We ran r2SCAN on a neutral vacancy on the iron sublattice in Fe3LiO12Sr4 (space group Im-3m) (supercell size: 40 atoms) and found that its average outward movement of the atoms coordinating the defect site is 0.131 Å and its maximum host-atom displacement Δr_max is 0.135 Å.

We ran r2SCAN on a neutral vacancy on the potassium sublattice in AuI4K (space group P21/c) (supercell size: 24 atoms) and found that its average outward movement of the atoms coordinating the defect site is -0.057 Å and its maximum host-atom displacement Δr_max is 0.270 Å.

When a neutral nickel antisite on the silicon site in Al4NiSi2Y2 (space group I4/mmm) (supercell size: 36 atoms) is calculated with r2SCAN, the average outward movement of the atoms coordinating the defect site is -0.067 Å and the maximum host-atom displacement Δr_max is 0.111 Å.

We ran PBEsol on a neutral aluminum antisite on the arsenic site (site 4 of 4) in ordered Ga0.125Al0.875As0.5Sb0.5 (space group R3m) (supercell size: 48 atoms) and found that its average outward movement of the atoms coordinating the defect site is 0.060 Å and its maximum host-atom displacement Δr_max is 0.107 Å.

We ran r2SCAN on a neutral gallium antisite on the sulfur site in BaCu2GaS4 (space group I-42m) (supercell size: 32 atoms) and found that its average outward movement of the atoms coordinating the defect site is 0.153 Å and its maximum host-atom displacement Δr_max is 0.295 Å.

We ran r2SCAN on a neutral silicon antisite on the iron site in CaFeNiSi2 (space group I-4m2) (supercell size: 45 atoms) and found that its average outward movement of the atoms coordinating the defect site is 0.124 Å and its maximum host-atom displacement Δr_max is 0.124 Å.

We ran r2SCAN on a neutral Ti vacancy (14-fold site) in Ti3Fe (space group Cmcm) (24-atom cell) (remark: doubtful: the result may have an error that comes from the set-up or the analysis) and found that its average outward movement of the atoms coordinating the defect site is -0.066 Å.

When a neutral vacancy on the palladium sublattice in CuHfPd2 (space group P4/mmm) (supercell size: 32 atoms) is calculated with r2SCAN, the average outward movement of the atoms coordinating the defect site is -0.042 Å and the maximum host-atom displacement Δr_max is 0.054 Å.

We ran PBEsol on a neutral vacancy on the antimony sublattice (site 3 of 7) in Ga6InSb7 (space group P1) (supercell size: 28 atoms) and found that its average outward movement of the atoms coordinating the defect site is -0.310 Å and its maximum host-atom displacement Δr_max is 0.912 Å.

We ran r2SCAN on a neutral vanadium antisite on the tin site in SnV3 (space group P4/mmm) (supercell size: 32 atoms) and found that its average outward movement of the atoms coordinating the defect site is -0.056 Å and its maximum host-atom displacement Δr_max is 0.123 Å.

When a neutral vacancy on the iridium sublattice in IrMg2Si2 (space group P4/mbm) (supercell size: 40 atoms) is calculated with r2SCAN, the average outward movement of the atoms coordinating the defect site is -0.044 Å and the maximum host-atom displacement Δr_max is 0.113 Å.

We ran r2SCAN on a neutral vacancy on the barium sublattice in Ag3Ba2PdSb4 (space group P-4m2) (supercell size: 30 atoms) and found that its average outward movement of the atoms coordinating the defect site is -0.015 Å and its maximum host-atom displacement Δr_max is 0.083 Å.